Calculations on tetragonal Ru4AlSi3 (I4/mmm, tetragonal) with PBEsol+DMFT at 600 K with a fixed double counting yield a magnetic-ion character at the poorer band edge in DMFT, set to 0 if gapless or if a wide band determines the gap of 0.00 %.
Calculations on CoAlB3O7(OH) (Fmm2) with DFT (r2SCAN) yield a formation energy from the elements of -2.30 eV atom⁻¹.
With DFT (r2SCAN), we obtain for ReFeNi2 (C2/m) a cell volume per atom of 12.1 Å³/atom.
Calculations on monoclinic TaV2O6 (Pc, monoclinic) with r2SCAN+U (remark: not an altermagnet) yield a current spin polarization along the optimal direction of 0.00 %, a maximal altermagnetic spin-splitting energy of 0.00 eV and a mean altermagnetic spin-splitting energy ⟨ΔE⟩ of 0.000 eV.
Calculations on CrO(SO4) (P212121) with r2SCAN+U (remark: the magnetic order is undecided) yield a magnetization M of 0.29 Bohr magnetons per atom.
Calculations on triclinic B22C7 (P1, triclinic) with hybrid DFT (HSE06) yield a calculated band gap Eg of 4.06 eV.
With r2SCAN+rVV10, we obtain for monoclinic CuTaWO7 (P21, monoclinic) (remark: the magnetic order is undecided) a maximum local magnetic moment of 0.70 μ_B, a magnetization of 0.05 T, an abs(P(EF)) of 51 % and an E(lowest non-FM order) − E(FM) of -5 meV per magnetic atom.
With r2SCAN+U, we obtain for monoclinic BaTi2O4 (P2/c, monoclinic) a formation energy from the elements of -3.14 eV atom⁻¹.
Calculations on the (11-28) hexagonal NaAgF2 surface (P63/mmc, hexagonal) with DFT (r2SCAN) yield an E_vac − E_VBM of 5.75 eV.
Calculations on monoclinic AgSi2Te4 (C2, monoclinic) (no spin) with r2SCAN+rVV10 yield a ρ_calc of 5.43 g cm⁻³, an E_coh of 3.23 eV atom⁻¹ and a DOS(EF) of 0.189 per eV per atom.
With r2SCAN+rVV10, we obtain for Ga3Bi5 (P3m1) a ρ_calc of 7.99 g cm⁻³, an energy relative to the most stable decomposition products of 13 meV atom⁻¹, an E_coh of 2.72 eV atom⁻¹ and a DOS(EF) of 0.12 per eV per atom.
Calculations on monoclinic Mg2Si5N8 (Cc, monoclinic) with hybrid DFT (HSE06) yield a calculated band gap Eg of 4.69 eV.